- In4Al2N3AsP2 (space group R3): DFT (LDA) DOS within ~0.4 eV of EF 0.284 states/eV per atom
- AgCdPS4 (space group C2): DFT-r2SCAN orientationally averaged effective hole mass (harmonic average) 0.786 m_0
- Ga4AlN2P3(11-20) slab (space group R3m), 3.6 Å film: HSE12s (remark: doubtful: this k-mesh is coarse for a metal) electron affinity (EA) 3.15 eV
- CuAg3Al3 (space group R3): EAM (force field) Hill-averaged shear modulus GH 36.16 GPa, Young's modulus E in the Hill approximation 98.55 GPa, c11 176.6 GPa, c12 96.84 GPa, c13 87.20 GPa, c33 182.4 GPa